Calculated properties

* MnAu [Pm-3m, no. 221], neutral gold vacancy defect (Vac<sub>Au</sub>), 32-atom supercell: DFT-PBEsol electronic density of states near the Fermi level (within about 0.4 eV) 0.618 states/eV per atom, net μ<sub>spin</sub> per cell 0.000 μ_B, largest local spin magnetic moment μ<sub>spin</sub> 3.825 μ_B
* orthorhombic copper diselenide, (010) face, t<sub>film</sub> = 6.1 Å: DFT-PBEsol mean nearest-neighbour distance 2.423 Å, distance between the top and bottom atomic planes of the slab 4.495 Å, shortest nearest-neighbor distance 2.420 Å
* ordered Mg<sub>0.5</sub>Zn<sub>0.5</sub>WO<sub>4</sub> [P2, no. 3], neutral oxygen vacancy defect (Vac<sub>O</sub>) (site 3 of 4), 24-atom supercell: LDA+U (remark: doubtful) net μ<sub>spin</sub> per cell 0.175 μ_B, largest local spin magnetic moment μ<sub>spin</sub> 0.284 μ_B
* BiSbTe<sub>3</sub> [R3m, no. 160], free-standing 2D crystal, 2 ML: r2SCAN+rVV10 calculated bandgap energy 0.61 eV
* ordered Sn<sub>0.25</sub>Ge<sub>0.75</sub>O<sub>2</sub> [P2/m, no. 10]: SevenNet-0 (machine-learned potential) mean atomic volume 10.4 A^3/atom
* BaSrF4 [R-3m]: LDA (VWN) (remark: doubtful) hole effective mass (harmonic mean over directions) 3.995 m0
* GaIn<sub>2</sub>Se<sub>3</sub>, free-standing 2D crystal: DFT-PBEsol (remark: doubtful) electron affinity (EA) 4.52 eV
* ordered Zn<sub>0.75</sub>Cd<sub>0.25</sub>Cl<sub>2</sub> [R-3m, no. 166]: DFT (LDA) (remark: doubtful) hole effective mass (harmonic mean over directions) 1.212 m0
* titanium trisulfide [P2<sub>1</sub>/m, no. 11], free-standing 2D crystal, 1 monolayer: DFT-HSE06 electron affinity (EA) 4.70 eV
* In2GaAsSb2 [P3m1], (11-20) surface, 4.4 Å film: PET-OMat-S (machine-learned potential) surface energy σ 0.33 J/m^2
* ordered PbS<sub>0.5</sub>Se<sub>0.5</sub> [R-3m, no. 166], neutral sulfur vacancy defect (Vac<sub>S</sub>), 28-atom supercell under +1.5% (0001) biaxial strain ({111} of the parent cubic lattice): DFT-PBEsol average outward displacement of the defect's nearest neighbors -0.012 Å, largest displacement magnitude among host-lattice atoms 0.072 Å
* ordered Sc<sub>0.5</sub>Ga<sub>0.25</sub>Al<sub>0.25</sub>N [P3m1, no. 156], (11-20) face, t<sub>film</sub> = 5.0 Å: DFT-PBEsol calculated bandgap energy 1.70 eV
* VZn3 [Pm-3m], Ga substituting for Zn, 1 in 24: DFT-r2SCAN electronic density of states near the Fermi level (within about 0.4 eV) 0.452 states/eV per atom
* Au2Cu [P-3m1], neutral N interstitial, 27-atom cell: DFT-PBE largest displacement magnitude among host-lattice atoms 0.225 Å
* cesium tetrafluorobromate [C2/m, no. 12], selenium substituting for bromine (Se<sub>Br</sub>) (site 2 of 2), substitution level 1/4: DFT-PBEsol length of lattice vector a 8.854 Å, unit cell dimension b 12.26 Å, unit-cell edge length c 5.569 Å, avg. dopant–NN distance (4 neighbors) 1.908 Å, change in average atomic volume -0.294 %
* sinoite (disilicon dinitride oxide), fluorine substituting for oxygen (F<sub>O</sub>), substitution level 1/6: DFT (LDA) length of lattice vector a 9.057 Å, unit cell dimension b 5.507 Å, unit-cell edge length c 4.849 Å, avg. dopant–NN distance (2 neighbors) 1.859 Å, change in average atomic volume 2.234 %
* ordered In<sub>0.6</sub>Ga<sub>0.2</sub>Al<sub>0.2</sub>P<sub>0.4</sub>As<sub>0.6</sub> [Cm, no. 8]: r2SCAN+D3(BJ) (remark: doubtful: it includes the strain energy of another functional's geometry) formation energy -0.43 eV per atom
* HfTiCN [R3m, no. 160], (11-20) face, t<sub>film</sub> = 7.9 Å: DFT-PBE mean nearest-neighbour distance 2.104 Å, distance between the top and bottom atomic planes of the slab 6.324 Å, shortest nearest-neighbor distance 2.011 Å
* FeMgF<sub>4</sub> [Cmmm, no. 65]: PET-OMat-S (machine-learned potential) mean atomic volume 12.1 A^3/atom
* ordered In<sub>0.5</sub>Ga<sub>0.25</sub>Al<sub>0.25</sub>As [P-42m, no. 111], neutral gallium self-interstitial (Ga<sub>i</sub>), 32-atom supercell, elemental reference states: DFT-PBE ΔE<sub>f</sub> 2.32 eV
* MoSSe [P3m1, no. 156], neutral selenium vacancy defect (Vac<sub>Se</sub>) (site 1 of 4), 36-atom supercell, elemental reference states: DFT (LDA) (remark: doubtful: it includes the strain energy of another functional's geometry) ΔE<sub>f</sub> 2.87 eV
* ordered NaTa<sub>0.5</sub>Nb<sub>0.5</sub>O<sub>3</sub> [Fm-3m, no. 225]: LAK calculated bandgap energy 2.49 eV
* C15 Ir<sub>2</sub>Sc [Fd-3m, no. 227], platinum substituting for iridium (Pt<sub>Ir</sub>), 6.25% Pt-doped: DFT-PBE electronic density of states near the Fermi level (within about 0.4 eV) 0.774 states/eV per atom
* Ga<sub>2</sub>Zr [Cmmm, no. 65], (010) face, t<sub>film</sub> = 6.5 Å: DFT-PBEsol electronic density of states near the Fermi level (within about 0.2 eV) 0.380 states/eV per atom
* β-hafnium nitride bromide, free-standing 2D crystal, 3 ML: HSEsol valence band maximum below the vacuum level 6.86 eV
* ZrTi2N3 [Immm], (001) surface, 9.3 Å film: DFT-PBEsol (remark: doubtful: it includes the strain energy of another functional's geometry) surface energy σ 3.09 J/m^2
* Ga3AlO6 [Cm], neutral O vacancy (site 6 of 6), 30-atom cell, from the pure elements: DFT-r2SCAN (remark: doubtful: it includes the strain energy of another functional's geometry) ΔE<sub>f</sub> 6.03 eV
* Ta2TiC3 [Immm], (001) surface, 4.7 Å film: DFT (LDA) (remark: doubtful: it includes the strain energy of another functional's geometry) surface energy σ 4.41 J/m^2
* pyrite-type palladium diarsenide, platinum substituting for palladium (Pt<sub>Pd</sub>), substitution level 1/8: DFT-r2SCAN length of lattice vector a 6.026 Å, avg. dopant–NN distance (6 neighbors) 2.513 Å, change in average atomic volume -0.112 %
* Ta<sub>3</sub>CN<sub>2</sub> [Amm2, no. 38]: DFT-PBE electronic density of states near the Fermi level (within about 0.4 eV) 0.229 states/eV per atom
* Fe2P-type Pt<sub>2</sub>Ge, (10-10) face, t<sub>film</sub> = 11.8 Å: DFT-PBE electronic density of states near the Fermi level (within about 0.2 eV) 0.319 states/eV per atom
* PdSe2 [Pa-3], As substituting for Se, 12.5% As: DFT-PBEsol electronic density of states near the Fermi level (within about 0.4 eV) 0.530 states/eV per atom